Calculated properties

Calculations on AcCsTe₂ (P6₃/mmc) with SevenNet-l3i5 (machine-learned potential) yield a bulk modulus K of 20 GPa. With r²SCAN+D3(BJ), we obtain for C₈H₁₂O₄ (P1̄) a bulk modulus K of 17 GPa. With EAM (force field), we obtain for Al₃MoTi₂ (Cmmm) a bulk modulus K of 63 GPa. Calculations on Hf2NbAl (Cmcm) with PET-OMat-S (machine-learned potential) yield a bulk modulus K of 117 GPa. With DFT (PBEsol), we obtain for Br₃Cd₃Sb (Pm) (in the Cd₃SbI₃ lattice) a bulk modulus K of 14 GPa. With r2SCAN meta-GGA, we obtain for Ca4PS2Cl (I4/mmm) a bulk modulus K of 53 GPa. With DFT (PBEsol), we obtain for Cr₈Hf₂TaTi (P4̄m2) a bulk modulus K of 221 GPa. Calculations on GeMo₃Nb₃Si (R3) with PET-OMAD-S (machine-learned potential) yield a bulk modulus K of 198 GPa.